| Formula | Space group | System | experimental value | Theory | Remark | Result |
|---|---|---|---|---|---|---|
| lead bismuth niobium oxide (Pb2BiNbO6) | #146 | - | - | r2SCAN+rVV10 | - | directionally averaged hole effective mass (harmonic mean) 0.661 m_0 |
| ordered Zn0.5Cd0.5Se2 | #14 | +4.5% [001]/[010] shear strain | - | r2SCAN meta-GGA | - | directionally averaged hole effective mass (harmonic mean) 0.420 m_0; elastic strain energy 4.503 meV atom⁻¹; shearing stress (τ) 1.422 GPa |
| Sc2GaF9 | P-3m1 | - | - | HSE06 hybrid DFT | doubtful | directionally averaged hole effective mass (harmonic mean) 3.075 m_0 |
| AuSr2AsO6 | #12 | +1.5% equibiaxial strain in (010) | - | r2SCAN meta-GGA | - | directionally averaged hole effective mass (harmonic mean) 3.187 m_0; elastic strain energy 3.704 meV atom⁻¹; ⟨σ∥⟩ (tension positive) 3.213 GPa |
| CsCdCO3H | #187 | - | - | DFT (PBEsol) | doubtful | directionally averaged hole effective mass (harmonic mean) 3.563 m_0 |
| rubidium potassium copper phosphide (RbK2Cu3P2) | #166 | uniaxial strain ∥ [11-20]: +0.75% | - | DFT-LDA | doubtful | directionally averaged hole effective mass (harmonic mean) 0.859 m_0 |
| Bi3SbS3 | P21/m | +2% biaxial strain in the (100) plane | - | r2SCAN meta-GGA | - | directionally averaged hole effective mass (harmonic mean) 0.314 m_0; elastic strain energy 4.228 meV atom⁻¹; ⟨σ∥⟩ (tension positive) 1.015 GPa |
| 15R-silicon carbide | - | +1.6% uniaxial deformation along [1-100], cell otherwise fixed | unstrained SiC (phase not stated): hole mass = 1 m_e (mean value) | DFT (PBEsol) | - | directionally averaged hole effective mass (harmonic mean) 0.581 m_0; elastic strain energy 3.970 meV atom⁻¹; tension-positive uniaxial stress 7.684 GPa |
| VS2H | R3m | - | - | r2SCAN+D3(BJ) | - | directionally averaged hole effective mass (harmonic mean) 2.594 m_0 |
| CsCaClBr2 | Cmcm | - | - | TASK | - | directionally averaged hole effective mass (harmonic mean) 1.380 m_0 |
| C6H4BCl3N2Te | C2/m | on the lattice of C6H4BCl3N2Se | - | r2SCAN+D3(BJ) | doubtful | directionally averaged hole effective mass (harmonic mean) 1.192 m_0 |
| Pb3Sb2O8 | #12 | -1.5% equibiaxial strain in (001) | - | rev-vdW-DF2 | - | directionally averaged hole effective mass (harmonic mean) 1.517 m_0; elastic strain energy 1.548 meV atom⁻¹; ⟨σ∥⟩ (tension positive) -0.867 GPa |
| LiS | P63/mmc | - | - | DFT (PBEsol) | - | directionally averaged hole effective mass (harmonic mean) 0.788 m_0 |
| Cu3Al3SiSe8 | P-4 | - | - | MGGAC | doubtful | directionally averaged hole effective mass (harmonic mean) 1.161 m_0 |
| lanthanum scandium aluminum oxide (LaScAl2O6) | #123 | +1.5% [100]/[001] shear strain | - | AM05 | - | directionally averaged hole effective mass (harmonic mean) 0.766 m_0; elastic strain energy 0.934 meV atom⁻¹; shearing stress (τ) 1.982 GPa |
| Sr3BaSeTe3 | #38 | - | - | DFT (PBEsol) | - | directionally averaged hole effective mass (harmonic mean) 0.388 m_0 |